| crystal | case | method | result |
|---|---|---|---|
| [Ce(SO4)(OH)(H2O)6] in aqueous solution | dodecahedral, doublet, ligand bound by 1 sulfuryl O; ligand, in any protonation state: sulfate | ωB97M-V/SMD//B3LYP-D4 with no outer waters | HOMO energy -8.418 eV; LUMO energy (may be a diffuse state) 0.365 eV; continuum solvation energy -410.3 kJ/mol; dipole moment 29.18 D |
| [Cu(C2H4NO2)2(H2O)] in aqueous solution | square pyramidal, doublet, ligand bound by 2 amine N and 2 carboxyl O; ligand, in any protonation state: glycinate | ωB97M-V/SMD//B3LYP-D4 with no outer waters | HOMO energy -9.467 eV; LUMO energy (may be a diffuse state) -0.068 eV; continuum solvation energy -179.6 kJ/mol; dipole moment 3.66 D |
| aqueous [Co(HO2)(OH)(H2O)4] | octahedral, quartet, ligand bound by 1 O, protonated at O; ligand, in any protonation state: peroxide | ωB97M-V/SMD//B3LYP-D4 with no outer waters | HOMO energy -8.666 eV; LUMO energy (may be a diffuse state) 0.599 eV; continuum solvation energy -208.2 kJ/mol; dipole moment 13.05 D |
| aqueous [Ga(C3H4N2)2(H2O)4]³⁺ | octahedral, singlet, ligand bound by 2 ring N, protonated at ring N ×2; ligand, in any protonation state: pyrazole | ωB97M-V/SMD//B3LYP-D4 with no outer waters | HOMO energy -10.292 eV; LUMO energy (may be a diffuse state) 0.237 eV; continuum solvation energy -1709.6 kJ/mol; dipole moment (about the center of mass) 15.00 D |
| aqueous [Mn(C2H6O7P2)(H2O)4] | octahedral, sextet, ligand bound by 2 phosphoryl O, protonated at alcohol O and phosphoryl O ×2; ligand, in any protonation state: 1-hydroxyethane-1,1-diphosphonate | ωB97M-V/SMD//B3LYP-D4 with no outer waters | HOMO energy -9.280 eV; LUMO energy (may be a diffuse state) 0.535 eV; continuum solvation energy -213.2 kJ/mol; dipole moment 13.99 D |
| [Mn(HO2)(OH)(H2O)4] in aqueous solution | octahedral, sextet, ligand bound by 1 O, protonated at O; ligand, in any protonation state: peroxide | ωB97M-V/SMD//B3LYP-D4 with no outer waters | HOMO energy -8.076 eV; LUMO energy (may be a diffuse state) 0.591 eV; continuum solvation energy -166.8 kJ/mol; dipole moment 5.13 D |
| [Y(HO2)3(H2O)3] in aqueous solution | roughly capped square antiprismatic, singlet, ligand bound by 3 O and 3 OH, protonated at coordinated O ×3; ligand, in any protonation state: peroxide | ωB97M-V/SMD//B3LYP-D4 with no outer waters | HOMO energy -9.283 eV; LUMO energy (may be a diffuse state) 0.597 eV; continuum solvation energy -255.5 kJ/mol; dipole moment 13.97 D |
| [MoO(NH3)(OH)3(H2O)] in aqueous solution | distorted octahedron, spin multiplicity 2 | ωB97M-V/SMD//B3LYP-D4 with no outer waters | HOMO energy -8.792 eV; LUMO energy (may be a diffuse state) 0.265 eV; continuum solvation energy -157.4 kJ/mol; dipole moment 12.50 D |
| Cd(C3H4N2)(OH)(H2O)4⁺ (aq) | octahedral, singlet, ligand bound by 1 ring N, protonated at ring N; ligand, in any protonation state: imidazole | ωB97M-V/SMD//B3LYP-D4 with no outer waters | HOMO energy -9.310 eV; LUMO energy (may be a diffuse state) 0.491 eV; continuum solvation energy -332.7 kJ/mol; dipole moment (about the center of mass) 10.22 D |
| [Mn(NO3)(OH)(H2O)4] in aqueous solution | octahedral, sextet, ligand bound by 1 O; ligand, in any protonation state: nitrate | ωB97M-V/SMD//B3LYP-D4 with no outer waters | HOMO energy -8.657 eV; LUMO energy (may be a diffuse state) 0.562 eV; continuum solvation energy -191.2 kJ/mol; dipole moment 14.12 D |
| [VOF3(H2O)2] in aqueous solution | distorted octahedral structure, 2S + 1 = 1 | ωB97M-V/SMD//B3LYP-D4 with no outer waters | HOMO energy -12.061 eV; LUMO energy (may be a diffuse state) -1.413 eV; continuum solvation energy -100.3 kJ/mol; dipole moment 10.45 D |
| [GaF6]³⁻(aq) | octahedrally coordinated, singlet spin state | ωB97M-V/SMD//B3LYP-D4 with no outer waters | HOMO energy -10.710 eV; LUMO energy (may be a diffuse state) 0.979 eV; continuum solvation energy -1919.2 kJ/mol; dipole moment (about the center of mass) 0.01 D |